Calculated properties

When Ti_W in TaW2Mo2 [R-3m, rhombohedral] (1-in-14 replacement) is calculated with HSE06, the density of states within about 0.4 eV of the Fermi energy is 0.352 states/eV per atom.
We ran PET-OMat-S (machine-learned potential) on a vanadium dopant on a Nb site in Nb2CSi [P63/mmc, hexagonal] (1-in-16 replacement) and found that its substitutional energy is 0.1 eV.
When V_Cl (q = 0) in PdFeCl4 [I-4, tetragonal] (relative to the pure elements, supercell of 24 atoms) is calculated with HSE06 (remark: doubtful: it includes the strain energy of another functional's geometry), the defect formation enthalpy ΔHf is 2.0 eV.
When a CoNi5Cu4(110) slab [P4/mmm, tetragonal] (thickness t = 7.0 Å) is calculated with HSE06 (remark: doubtful: it includes the strain energy of another functional's geometry), the specific surface energy is 1.0 J/m2.